Computed values

Task: estimate the DFT (r2SCAN) result for a Pd/CdZnTe2(001) Schottky junction.
Answer: specific interfacial energy 0.0377 J/m²

Task: estimate the DFT (r2SCAN) result for a TiSi/Si(110) Schottky junction.
Answer: specific interfacial energy 1.39 J/m²

Task: estimate the DFT (r2SCAN) result for Tm on Ga2AsSb(110).
Answer: specific interfacial energy -3.14 J/m²

Q: What does DFT (r2SCAN) give for a Sr/AlP(110) Schottky junction?
A: The specific interfacial energy is -0.934 J/m².

Q: What does DFT (r2SCAN) give for NiSi on InAlP2(001)?
A: The specific interfacial energy is 1.11 J/m².

Task: estimate the DFT (r2SCAN) result for a Mg/GaSb(100) Schottky junction.
Answer: specific interfacial energy 0.134 J/m²

Q: What does DFT (r2SCAN) give for a NiGe/GaAs(100) Schottky junction?
A: The specific interfacial energy is 1.24 J/m².

Q: What does DFT (r2SCAN) give for a Gd/Si(100) Schottky junction?
A: The specific interfacial energy is -2.05 J/m².

Task: estimate the DFT (r2SCAN) result for an Er3Si5/GaSb(100) Schottky junction.
Answer: specific interfacial energy 0.439 J/m²

Task: estimate the DFT (r2SCAN) result for a Mg/CdS(10-10) Schottky junction.
Answer: specific interfacial energy -1.46 J/m²

Q: What does DFT (r2SCAN) give for a Cr/SiGe(100) Schottky junction?
A: The specific interfacial energy is 1.05 J/m².

Task: estimate the DFT (r2SCAN) result for a Ti/GaSb(100) Schottky junction.
Answer: specific interfacial energy -0.103 J/m²

Q: What does DFT (r2SCAN) give for an In/CdZnTe2(001) Schottky junction?
A: The specific interfacial energy is 0.137 J/m².

Q: What does DFT (r2SCAN) give for a Ga/Ga2AsP(001) Schottky junction?
A: The specific interfacial energy is 0.704 J/m².

Task: estimate the DFT (r2SCAN) result for a Rh/Ga2AsSb(001) Schottky junction.
Answer: specific interfacial energy -0.333 J/m²

Q: What does DFT (r2SCAN) give for Au on AlSb(001)?
A: The specific interfacial energy is -0.193 J/m².